Relaxed structures from a DFT study of Ca on Y's site next to a vacancy of O in Y2O3 (Ia-3)

They can include metastable forms and reference structures, such as a clean host or a free molecule. Learned potentials proposed many of the starting structures, and made any amorphous part.

A periodic cell (CaO95Y63, charge -1), relaxed in DD-r2SCAN (26.7% exact exchange):
159
Lattice="0 -10.5661 -10.5661 10.5661 0 10.5661 -10.5661 -10.5661 0" pbc="T T T"
O -1.607 -11.838 -9.411
O -4.127 -14.247 -9.298
O -6.522 -16.94 -9.041
Ca -7.956 -18.465 -7.962
Y -4.956 -15.862 -7.926
Y -2.645 -13.208 -7.923
Y -0.333 -10.561 -7.913
O -6.549 -14.683 -6.879
O -4.017 -11.717 -6.884
O 1.254 -9.465 -6.822
O -4.11 -17.415 -6.513
O -1.158 -12.171 -6.547
O -9.035 -17.072 -6.393
O -3.675 -14.567 -6.431
O -1.618 -9.3 -6.445
Y -5.284 -13.208 -5.624
Y 0.021 -7.928 -5.634
Y -2.635 -16.182 -5.28
Y -7.931 -15.519 -5.293
Y -2.641 -10.908 -5.284
Y 2.622 -10.247 -5.284
Y -5.251 -18.489 -4.926
Y -0.001 -13.205 -4.937
O -3.661 -19.857 -4.092
O -6.865 -17.114 -4.117
O -1.596 -14.572 -4.121
O 1.603 -11.841 -4.116
O -3.682 -9.299 -4.126
O -1.15 -17.447 -4.013
O -6.434 -14.242 -4.009
O -4.124 -12.165 -4.012
O 1.155 -8.965 -3.994
O -1.16 -6.887 -4.015
O -3.997 -16.993 -3.662
O -9.301 -14.692 -3.679
O 1.268 -14.691 -3.681
O -1.265 -11.717 -3.678
O 4.021 -9.397 -3.694
Y 2.646 -7.923 -2.651
Y -2.633 -18.486 -2.629
Y -5.625 -15.848 -2.642
Y -0.341 -15.848 -2.639
Y -7.926 -13.209 -2.643
Y -2.639 -13.203 -2.638
Y 2.644 -13.212 -2.637
Y -4.938 -10.561 -2.634
Y 0.347 -10.562 -2.635
Y 5.628 -10.561 -2.644
Y -2.643 -7.923 -2.641
Y -0.346 -5.285 -2.647
O -1.269 -19.98 -1.598
O 1.267 -17.013 -1.632
O -4.01 -14.691 -1.601
O -6.548 -11.727 -1.606
O 4.016 -11.719 -1.604
O -1.261 -9.405 -1.602
O 1.266 -6.438 -1.602
O -1.151 -14.242 -1.265
O -9.417 -12.173 -1.273
O 1.16 -12.166 -1.263
O -4.121 -8.96 -1.27
O 6.438 -8.963 -1.26
O 4.127 -6.885 -1.263
O -1.163 -3.684 -1.269
O -1.598 -17.11 -1.152
O -6.886 -14.587 -1.158
O 3.682 -14.578 -1.165
O -3.679 -11.833 -1.155
O 6.883 -11.835 -1.159
O -1.602 -6.55 -1.156
O 1.607 -9.296 -1.149
Y 0.008 -18.48 -0.337
Y -5.284 -13.213 -0.348
Y 5.283 -13.213 -0.344
Y -0.001 -7.923 -0.341
Y 2.634 -16.191 0.007
Y -2.634 -15.503 0.004
Y -7.916 -10.907 0.009
Y 2.644 -10.909 0.002
Y -2.636 -10.219 -0.002
Y 7.927 -10.224 0.004
Y 2.64 -5.629 -0.001
Y -2.646 -4.945 0.008
Y 5.283 -7.924 0.346
Y -0.004 -2.64 0.342
Y 0.006 -13.206 0.351
Y -5.305 -7.922 0.36
O -6.819 -9.349 1.13
O 1.098 -17.381 1.224
O 1.611 -14.556 1.157
O -1.597 -11.833 1.158
O 3.681 -9.297 1.159
O -3.663 -6.557 1.178
O 6.883 -6.549 1.153
O 1.59 -4.024 1.153
O -4.124 -14.251 1.266
O -6.465 -12.22 1.253
O 4.133 -12.162 1.266
O -1.153 -8.959 1.275
O 9.41 -8.969 1.269
O 1.158 -6.888 1.268
O -1.265 -14.689 1.599
O 1.27 -11.709 1.605
O -3.991 -9.43 1.586
O 6.548 -9.411 1.601
O 4.014 -6.439 1.604
O -1.271 -4.128 1.604
O 1.259 -1.163 1.596
Y 0.349 -15.858 2.648
Y -2.633 -13.218 2.643
Y 2.643 -13.206 2.645
Y -5.582 -10.595 2.593
Y -0.348 -10.564 2.644
Y 4.939 -10.564 2.644
Y 2.64 -7.924 2.643
Y 7.929 -7.926 2.641
Y 0.337 -5.288 2.641
Y 5.627 -5.283 2.641
Y 2.632 -2.641 2.636
Y -2.671 -7.94 2.664
O -4.01 -11.76 3.664
O 1.268 -9.409 3.681
O -1.266 -6.445 3.686
O 9.278 -6.44 3.673
O 4.011 -4.131 3.679
O 1.163 -14.217 4.018
O -1.161 -12.165 4.019
O 4.125 -8.962 4.016
O 6.431 -6.89 4.013
O 1.145 -3.689 4.018
O 3.686 -11.826 4.13
O -1.597 -9.303 4.137
O 1.601 -6.552 4.126
O 6.881 -4.025 4.127
O 3.669 -1.269 4.109
Y -0.003 -7.925 4.941
Y 5.276 -2.638 4.929
Y -2.666 -10.904 5.274
Y 2.64 -10.222 5.284
Y 7.926 -5.635 5.28
Y 2.639 -4.938 5.282
Y -0.001 -13.204 5.627
Y 5.282 -7.926 5.628
O 1.601 -11.831 6.44
O 3.679 -6.552 6.43
O 8.961 -4.017 6.436
O 1.154 -8.969 6.548
O 4.123 -3.681 6.546
O 6.432 -1.603 6.548
O -1.277 -11.72 6.883
O 4.017 -9.415 6.88
O 6.548 -6.441 6.884
Y 0.34 -10.566 7.928
Y 2.641 -7.927 7.926
Y 4.934 -5.288 7.925
Y 7.921 -2.643 7.921
O 6.548 -4.132 8.964
O 4.126 -6.895 9.277
O 1.602 -9.301 9.409

A periodic cell (CaO95Y63, charge +1), relaxed in r2SCAN:
159
Lattice="0 -10.6089 -10.6089 10.6089 0 10.6089 -10.6089 -10.6089 0" pbc="T T T"
O -1.634 -11.876 -9.438
O -4.16 -14.306 -9.33
O -6.579 -17.08 -8.993
Y -7.955 -18.579 -7.978
Y -4.967 -15.909 -7.952
Y -2.662 -13.262 -7.953
Y -0.347 -10.621 -7.966
O -6.588 -14.753 -6.913
O -4.037 -11.766 -6.904
O 1.272 -9.446 -6.893
O -6.465 -19.836 -6.563
O -4.171 -17.559 -6.592
O -1.165 -12.218 -6.58
O -8.979 -17.202 -6.475
O -3.709 -14.651 -6.456
O -1.612 -9.327 -6.46
Y -0.02 -7.938 -5.674
Y -5.309 -13.26 -5.645
Y -2.658 -16.263 -5.301
Y -7.959 -15.568 -5.302
Y -2.649 -10.955 -5.305
Y 2.553 -10.121 -5.197
Y -5.295 -18.584 -4.957
Y 0.007 -13.284 -4.995
O 1.717 -11.895 -4.258
O -6.914 -17.204 -4.156
O -1.606 -14.645 -4.155
O -3.71 -19.951 -4.132
O -3.694 -9.333 -4.146
O -1.164 -17.524 -4.028
O -6.468 -14.31 -4.027
O -4.137 -12.218 -4.027
O 1.156 -8.978 -4.018
O -1.14 -6.919 -4.027
O -4.043 -17.09 -3.706
O -9.343 -14.752 -3.699
O 1.285 -14.744 -3.696
O -1.239 -11.775 -3.702
O 4.017 -9.435 -3.667
Y -5.645 -15.904 -2.653
Y -0.339 -15.913 -2.657
Y -2.646 -13.264 -2.659
Y -4.963 -10.61 -2.655
Y -2.65 -7.956 -2.658
Y -2.651 -18.564 -2.644
Y -7.963 -13.259 -2.646
Y 2.667 -13.274 -2.645
Y 0.337 -10.615 -2.636
Y 5.649 -10.607 -2.623
Y 2.67 -7.924 -2.607
Y -0.344 -5.296 -2.641
O -1.277 -20.059 -1.605
O 1.273 -17.068 -1.602
O -4.028 -14.751 -1.61
O -6.577 -11.773 -1.598
O 4.025 -11.767 -1.604
O -1.255 -9.456 -1.628
O 1.276 -6.462 -1.607
O -1.157 -14.307 -1.276
O -9.452 -12.213 -1.282
O 1.153 -12.217 -1.302
O -4.129 -8.998 -1.284
O 6.457 -8.992 -1.264
O 4.154 -6.903 -1.267
O -1.16 -3.695 -1.268
O -1.61 -17.187 -1.158
O 3.693 -14.64 -1.155
O -3.689 -11.883 -1.16
O 1.608 -9.335 -1.165
O -1.609 -6.582 -1.156
O -6.907 -14.634 -1.148
O 6.907 -11.875 -1.143
Y 0 -18.572 -0.346
Y -5.308 -13.251 -0.336
Y 5.303 -13.261 -0.336
Y 0.007 -7.951 -0.342
Y 2.649 -16.26 0.001
Y -2.654 -15.571 -0.007
Y -7.963 -10.95 0.01
Y 2.654 -10.949 0.006
Y -2.622 -10.266 -0.038
Y 7.953 -10.255 0.012
Y 2.64 -5.646 0.003
Y -2.652 -4.953 0.005
Y 0.003 -13.265 0.337
Y -5.288 -7.915 0.306
Y -0.013 -2.636 0.345
Y 5.303 -7.951 0.356
O -6.875 -9.3 1.131
O 1.521 -4.081 1.077
O 1.602 -14.644 1.155
O -1.618 -11.885 1.156
O 3.694 -9.329 1.156
O -3.694 -6.571 1.158
O 6.905 -6.568 1.167
O 1.176 -17.544 1.283
O -4.146 -14.305 1.281
O -6.418 -12.153 1.319
O 4.136 -12.214 1.277
O -1.15 -9.007 1.266
O 9.447 -8.993 1.278
O 1.16 -6.936 1.276
O -1.277 -14.746 1.611
O 1.263 -11.771 1.599
O -3.984 -9.434 1.567
O 6.572 -9.44 1.616
O 4.02 -6.438 1.634
O -1.301 -4.142 1.618
O 1.255 -1.122 1.574
Y -5.53 -10.54 2.505
Ca 2.596 -2.777 2.494
Y 0.354 -15.914 2.647
Y -2.643 -13.265 2.619
Y -2.622 -7.93 2.642
Y 0.331 -5.303 2.643
Y 5.641 -5.302 2.647
Y 2.65 -13.258 2.655
Y -0.35 -10.607 2.654
Y 4.957 -10.609 2.658
Y 2.643 -7.96 2.659
Y 7.949 -7.959 2.651
O 1.264 -9.457 3.7
O -1.283 -6.466 3.7
O 9.349 -6.47 3.691
O -4.189 -11.824 3.759
O 4.101 -4.019 3.766
O 1.145 -14.307 4.028
O -1.211 -12.212 4.028
O 4.143 -9.003 4.033
O 6.463 -6.9 4.034
O 1.139 -3.741 4.029
O 3.69 -11.885 4.146
O -1.63 -9.336 4.14
O 1.615 -6.583 4.149
O 6.999 -4.066 4.147
Y 0.002 -7.955 4.963
Y 5.503 -2.836 5.049
Y -2.666 -10.948 5.32
Y 2.651 -10.266 5.307
Y 7.991 -5.687 5.32
Y 2.653 -4.933 5.28
Y -0.012 -13.26 5.648
Y 5.299 -7.955 5.648
O 1.601 -11.886 6.459
O 3.701 -6.565 6.459
O 8.987 -4.029 6.476
O 1.159 -8.996 6.579
O 4.17 -3.691 6.6
O 6.483 -1.613 6.614
O -1.28 -11.753 6.904
O 4.029 -9.447 6.916
O 6.587 -6.46 6.917
Y 2.646 -7.95 7.946
Y 0.348 -10.605 7.957
Y 4.964 -5.312 7.968
Y 7.979 -2.639 7.994
O 6.579 -4.137 9.003
O 4.144 -6.905 9.331
O 1.612 -9.329 9.45

A periodic cell (CaO95Y63, net moment 1 μB), relaxed in r2SCAN:
159
Lattice="0 -10.6089 -10.6089 10.6089 0 10.6089 -10.6089 -10.6089 0" pbc="T T T"
O -1.609 -11.886 -9.449
O -4.148 -14.304 -9.337
O -6.563 -17.031 -9.056
Ca -8.044 -18.526 -8.029
Y -4.982 -15.919 -7.971
Y -2.656 -13.263 -7.958
Y -0.332 -10.604 -7.945
O -6.579 -14.748 -6.91
O -4.029 -11.769 -6.912
O 1.29 -9.501 -6.849
O -4.178 -17.545 -6.568
O -1.16 -12.222 -6.577
O -3.696 -14.646 -6.464
O -1.612 -9.337 -6.468
O -9.053 -17.156 -6.422
Y 0.015 -7.956 -5.651
Y -5.306 -13.263 -5.648
Y -2.648 -16.254 -5.311
Y -7.967 -15.574 -5.315
Y -2.654 -10.951 -5.306
Y 2.576 -10.328 -5.265
Y -0.019 -13.273 -4.959
Y -5.248 -18.522 -4.893
O -3.683 -19.936 -4.132
O -6.897 -17.191 -4.143
O -1.618 -14.645 -4.147
O 1.593 -11.9 -4.137
O -3.695 -9.334 -4.143
O -1.164 -17.521 -4.031
O -6.459 -14.303 -4.023
O -4.145 -12.217 -4.027
O 1.146 -9.017 -4.002
O -1.161 -6.916 -4.027
O 4.037 -9.444 -3.784
O -4.03 -17.08 -3.69
O -9.334 -14.752 -3.691
O 1.269 -14.755 -3.699
O -1.277 -11.774 -3.693
Y -0.345 -15.917 -2.65
Y -7.958 -13.258 -2.653
Y -2.655 -13.261 -2.651
Y 5.649 -10.612 -2.659
Y 2.645 -7.959 -2.659
Y -0.346 -5.306 -2.658
Y -2.632 -18.574 -2.635
Y -5.66 -15.905 -2.645
Y 2.648 -13.277 -2.637
Y -4.96 -10.605 -2.648
Y 0.326 -10.614 -2.629
Y -2.658 -7.953 -2.648
O -1.275 -20.064 -1.605
O 1.273 -17.076 -1.633
O -4.028 -14.764 -1.612
O -6.576 -11.77 -1.602
O 4.024 -11.757 -1.624
O -1.275 -9.448 -1.603
O 1.278 -6.47 -1.617
O -1.157 -14.304 -1.275
O -9.449 -12.216 -1.273
O 1.158 -12.218 -1.269
O -4.145 -9.001 -1.268
O 6.458 -9.001 -1.279
O 4.141 -6.922 -1.278
O -1.161 -3.696 -1.275
O -1.611 -17.187 -1.16
O -6.915 -14.647 -1.161
O 3.697 -14.634 -1.164
O -3.693 -11.888 -1.156
O 6.908 -11.88 -1.167
O 1.613 -9.334 -1.157
O -1.605 -6.578 -1.157
Y -5.298 -13.277 -0.359
Y 0.004 -18.555 -0.339
Y 5.305 -13.262 -0.346
Y -0.001 -7.954 -0.344
Y 2.643 -16.253 0.007
Y -2.645 -15.569 0.006
Y 2.654 -10.951 0.004
Y -7.953 -10.944 0.006
Y -2.65 -10.263 -0.001
Y 7.958 -10.268 0.006
Y 2.649 -5.654 0
Y -2.654 -4.963 0.003
Y 5.306 -7.956 0.347
Y -0.002 -2.65 0.343
Y 0.003 -13.261 0.351
Y -5.328 -7.953 0.363
O 1.095 -17.45 1.232
O 1.616 -14.615 1.161
O -1.608 -11.882 1.164
O -6.853 -9.386 1.193
O 3.695 -9.33 1.161
O -3.685 -6.585 1.171
O 6.911 -6.576 1.159
O 1.608 -4.031 1.162
O -4.141 -14.304 1.274
O -6.461 -12.263 1.265
O 4.151 -12.21 1.269
O -1.157 -8.997 1.278
O 9.455 -9.006 1.277
O 1.157 -6.91 1.273
O -1.274 -14.751 1.609
O 1.276 -11.756 1.61
O -4.013 -9.466 1.613
O 6.578 -9.45 1.605
O 4.028 -6.459 1.609
O -1.275 -4.146 1.608
O 1.278 -1.161 1.606
Y -5.607 -10.694 2.563
Y 0.346 -15.914 2.663
Y -2.637 -13.273 2.657
Y 2.654 -13.257 2.654
Y -0.344 -10.608 2.654
Y 4.961 -10.607 2.654
Y -2.657 -7.965 2.653
Y 2.652 -7.956 2.655
Y 7.962 -7.956 2.654
Y 0.34 -5.306 2.651
Y 5.649 -5.302 2.653
Y 2.637 -2.655 2.651
O -4.019 -11.786 3.687
O 1.274 -9.445 3.697
O -1.284 -6.462 3.698
O 9.32 -6.464 3.694
O 4.027 -4.128 3.698
O 1.167 -14.279 4.035
O -1.157 -12.214 4.035
O 4.144 -8.997 4.03
O 6.457 -6.913 4.029
O 1.155 -3.693 4.031
O 3.702 -11.877 4.148
O 1.604 -6.574 4.145
O 3.713 -1.216 4.12
O -1.607 -9.334 4.151
O 6.907 -4.031 4.152
Y 0 -7.958 4.962
Y 5.307 -2.647 4.959
Y -2.649 -10.954 5.301
Y 2.654 -10.263 5.305
Y 7.958 -5.655 5.305
Y 2.651 -4.958 5.306
Y 5.305 -7.957 5.65
Y 0.005 -13.258 5.653
O 1.611 -11.88 6.468
O 3.696 -6.575 6.456
O 9 -4.03 6.462
O 1.155 -9.001 6.58
O 4.14 -3.687 6.577
O 6.465 -1.603 6.574
O -1.275 -11.764 6.915
O 4.031 -9.452 6.911
O 6.577 -6.465 6.915
Y 0.348 -10.608 7.961
Y 2.653 -7.953 7.956
Y 4.958 -5.308 7.958
Y 7.959 -2.654 7.956
O 6.578 -4.146 8.999
O 4.145 -6.92 9.322
O 1.617 -9.332 9.46

A periodic cell (CaO95Y63, charge -1), relaxed in r2SCAN:
159
Lattice="0 -10.6089 -10.6089 10.6089 0 10.6089 -10.6089 -10.6089 0" pbc="T T T"
O -1.614 -11.887 -9.451
O -4.147 -14.304 -9.334
O -6.553 -17.01 -9.075
Ca -7.99 -18.54 -7.995
Y -4.978 -15.926 -7.959
Y -2.656 -13.261 -7.955
Y -0.334 -10.603 -7.945
O -6.578 -14.744 -6.907
O -4.031 -11.763 -6.912
O 1.265 -9.501 -6.852
O -1.161 -12.22 -6.575
O -4.132 -17.487 -6.542
O -3.69 -14.625 -6.455
O -1.623 -9.335 -6.469
O -9.069 -17.145 -6.42
Y 0.022 -7.96 -5.655
Y -5.305 -13.262 -5.646
Y -2.646 -16.247 -5.302
Y -7.963 -15.583 -5.315
Y -2.652 -10.951 -5.305
Y 2.631 -10.291 -5.307
Y -0.002 -13.26 -4.958
Y -5.271 -18.562 -4.946
O -3.677 -19.935 -4.113
O -6.893 -17.186 -4.138
O -1.602 -14.63 -4.14
O 1.609 -11.892 -4.135
O -3.696 -9.334 -4.145
O -1.153 -17.518 -4.027
O -6.458 -14.3 -4.024
O -4.143 -12.214 -4.026
O 1.157 -9.002 -4.009
O -1.162 -6.915 -4.03
O -4.012 -17.061 -3.678
O -9.336 -14.754 -3.694
O 1.275 -14.753 -3.696
O -1.272 -11.763 -3.693
O 4.037 -9.437 -3.717
Y -5.648 -15.912 -2.653
Y -7.958 -13.262 -2.653
Y 5.649 -10.603 -2.655
Y -2.653 -7.955 -2.651
Y 2.657 -7.956 -2.662
Y -0.346 -5.307 -2.657
Y -2.643 -18.561 -2.639
Y -0.341 -15.913 -2.65
Y -2.65 -13.257 -2.649
Y 2.655 -13.266 -2.647
Y -4.959 -10.604 -2.645
Y 0.348 -10.606 -2.646
O -1.276 -20.063 -1.604
O 1.274 -17.08 -1.638
O -4.025 -14.753 -1.607
O -6.577 -11.771 -1.612
O 4.03 -11.764 -1.612
O -1.268 -9.445 -1.609
O 1.274 -6.463 -1.609
O -1.154 -14.299 -1.272
O -9.457 -12.223 -1.279
O 1.163 -12.216 -1.27
O -4.139 -8.996 -1.277
O 6.462 -8.999 -1.267
O 4.146 -6.913 -1.271
O -1.165 -3.699 -1.276
O -1.604 -17.182 -1.154
O -6.914 -14.644 -1.161
O 3.697 -14.635 -1.167
O -3.693 -11.883 -1.159
O 6.911 -11.884 -1.161
O 1.614 -9.332 -1.153
O -1.608 -6.578 -1.158
Y 0.008 -18.555 -0.337
Y -5.305 -13.266 -0.349
Y 5.304 -13.266 -0.345
Y -0.001 -7.956 -0.342
Y 2.644 -16.256 0.008
Y -2.645 -15.567 0.004
Y -7.948 -10.95 0.01
Y 2.655 -10.952 0.002
Y -2.647 -10.261 -0.002
Y 7.959 -10.266 0.004
Y 2.65 -5.651 -0.001
Y -2.657 -4.966 0.008
Y 5.304 -7.956 0.347
Y -0.004 -2.651 0.343
Y 0.006 -13.26 0.351
Y -5.327 -7.955 0.361
O -6.847 -9.384 1.14
O 1.103 -17.453 1.232
O 1.618 -14.614 1.16
O -1.604 -11.882 1.161
O 3.695 -9.332 1.162
O -3.679 -6.585 1.181
O 6.91 -6.578 1.156
O 1.595 -4.039 1.155
O -4.143 -14.309 1.273
O -6.493 -12.273 1.258
O 4.152 -12.211 1.273
O -1.156 -8.996 1.282
O 9.451 -9.005 1.276
O 1.161 -6.916 1.275
O -1.273 -14.75 1.606
O 1.277 -11.755 1.611
O -4.005 -9.469 1.594
O 6.576 -9.451 1.607
O 4.028 -6.463 1.61
O -1.278 -4.147 1.61
O 1.265 -1.164 1.604
Y -5.598 -10.644 2.598
Y 2.642 -2.652 2.647
Y 0.35 -15.922 2.658
Y -2.644 -13.271 2.654
Y 2.653 -13.259 2.656
Y -0.348 -10.606 2.654
Y 4.96 -10.607 2.654
Y -2.681 -7.972 2.675
Y 2.651 -7.956 2.654
Y 7.961 -7.957 2.652
Y 0.337 -5.31 2.651
Y 5.649 -5.304 2.652
O -4.024 -11.804 3.682
O 1.275 -9.449 3.696
O -1.274 -6.468 3.701
O 9.314 -6.463 3.688
O 4.025 -4.149 3.695
O 1.166 -14.275 4.032
O -1.163 -12.215 4.033
O 4.144 -8.998 4.03
O 6.455 -6.918 4.028
O 1.147 -3.704 4.032
O 3.701 -11.875 4.148
O 1.608 -6.58 4.145
O 6.908 -4.039 4.146
O 3.686 -1.274 4.127
O -1.603 -9.339 4.156
Y -0.002 -7.957 4.962
Y 5.297 -2.648 4.951
Y -2.675 -10.947 5.296
Y 2.651 -10.264 5.306
Y 7.958 -5.657 5.301
Y 2.649 -4.959 5.303
Y -0.001 -13.257 5.649
Y 5.304 -7.958 5.65
O 1.608 -11.881 6.464
O 3.694 -6.58 6.454
O 8.998 -4.031 6.46
O 1.156 -9.005 6.577
O 4.142 -3.695 6.575
O 6.456 -1.609 6.577
O -1.283 -11.765 6.912
O 4.032 -9.454 6.908
O 6.576 -6.465 6.912
Y 0.341 -10.609 7.961
Y 2.651 -7.959 7.959
Y 4.955 -5.31 7.957
Y 7.954 -2.653 7.954
O 6.577 -4.15 9.001
O 4.145 -6.923 9.314
O 1.609 -9.337 9.451
